Computed values

crystal  symmetry  functional  remark  result
rhombohedral CuSbSeTe  R-3m, no. 166  rSCAN  doubtful: it includes the strain energy of another functional's geometry  ΔEf -0.11 eV per atom
spinel ZnGa2O4  Fd-3m, no. 227  LDA  -  directionally averaged hole effective mass (harmonic mean) 1.619 m₀
trigonal lanthanum scandium copper oxide LaScCu2O4  P-3m1, no. 164  HSE06  -  C33 274.8 GPa; C44 14.12 GPa; Hill-averaged Poisson ratio 0.384; longitudinal wave velocity of the polycrystalline aggregate 5.644 km s⁻¹; shear sound speed (polycrystalline) 2.446 km s⁻¹; Debye temperature (elastic) 329.5 K
tetragonal titanium vanadium carbide TiV5C4  P4/m, no. 83  SCAN  -  density of states within about 0.2 eV of the Fermi energy 0.502 states/eV per atom